{"compound": "(10-10)-oriented Mn3 Pt1 Rh2 surface", "space_group": "P-3m1, no. 164", "system": "3.7 Å film", "method": "HSE06 hybrid DFT", "electron work function [eV]": 4.28}
{"compound": "GaAlS3", "space_group": "Pnma", "system": "(010) surface, 5.3 Å film", "method": "PET-OMat-S (machine-learned potential)", "surface formation energy [J m-2]": 0.40}
{"compound": "tetragonal Mg2CoH5", "system": "iridium substituting for cobalt, 1 in 8", "method": "HSE06 hybrid DFT", "computed largest gap near EF [eV]": 1.297, "computed gap between the highest occupied and lowest unoccupied levels [eV]": 1.297, "experimental value": "undoped Mg2CoH5 (P4/nmm): band gap 2.0 eV (empty Mg p-states to valence band edge, X-ray absorption and emission)"}
{"compound": "(100)-oriented Ag1 Ba2 Sr1 surface", "space_group": "Pnma, no. 62", "system": "8.5 Å film", "method": "vdW-DF-cx", "density of states within about 0.2 eV of the Fermi energy [states/eV per atom]": 0.902}
{"compound": "Mn2 O6 Ti1", "space_group": "P-31m, no. 162", "method": "DFT (PBEsol)", "remark": "not the ground state; without LO-TO splitting", "highest Γ-point phonon frequency [cm^-1]": 747}
{"compound": "As1 Rh1 Zr1", "space_group": "F-43m, no. 216", "method": "r2SCAN meta-GGA", "arithmetic mean of the Voigt and Reuss shear moduli [GPa]": 63.42, "Young's modulus E in the Hill approximation [GPa]": 168.1, "elastic stiffness c11 [GPa]": 226.9, "elastic stiffness c12 [GPa]": 127.0, "elastic stiffness c44 [GPa]": 74.38, "VRH Poisson's ratio": 0.325}
{"compound": "Cd1 S7 Se1 Zn7", "space_group": "Pm, no. 6", "system": "neutral sulfur vacancy (site 4 of 7), 32-atom cell, from the pure elements", "method": "MACE-MPA-0+D3(BJ) (machine-learned potential)", "E_form [eV]": 3.97}
{"compound": "FeSi-type RuSi", "space_group": "P213", "system": "Te substituting for Si, 1 in 16", "method": "r2SCAN meta-GGA", "unit-cell edge length a [Å]": 4.746, "avg. dopant–NN distance (13 neighbors) [Å]": 2.822, "volume change per atom [%]": 2.611}